First-principles data

PET-OMAD-S (machine-learned potential) gives a neutral Ga interstitial in Hf2Ga (I4/mcm) (24-atom cell, Hf-rich) an energy of formation of 3.62 eV.
optB88-vdW predicts that the neutral Ga vacancy (V(Ga)) (site 1 of 4) in ordered GaSe0.75S0.25 (Imm2, #44) (32-atom cell, from the pure elements) (remark: doubtful: it includes the strain energy of another functional's geometry) has an energy of formation of 2.18 eV.
PBE gives the neutral Mg vacancy (V(Mg)) (site 2 of 2) in Mg2GeSiN4 (Pc, #7) (32-atom cell, from the pure elements) an energy of formation of 6.11 eV.
PET-MAD-S 1.6 (machine-learned potential) gives a neutral As vacancy (site 3 of 6) in In5AlAs6 (P1) (36-atom cell, from the pure elements) an energy of formation of 2.96 eV.
PET-OMat-S (machine-learned potential) gives the neutral Sn vacancy (V(Sn)) (site 1 of 3) in ordered Sn0.3Si0.7 (Cm, #8) (30-atom cell, Sn-rich) an energy of formation of 2.77 eV.
PBEsol gives a neutral S-on-C antisite in Ga2CS (R3m) (28-atom cell, from the pure elements) an energy of formation of -0.69 eV.
PBEsol gives a neutral Si antisite on the Ge site (Si(Ge)) in ordered Ge0.5Si0.5O2 (C222_1, #20) (24-atom cell, from the pure elements) an energy of formation of -3.47 eV.
r2SCAN predicts that a neutral Ta interstitial (Ta(i)) in M'-YTaO4 (24-atom cell, from the pure elements) (remark: doubtful: it includes the strain energy of another functional's geometry) has an energy of formation of 4.62 eV.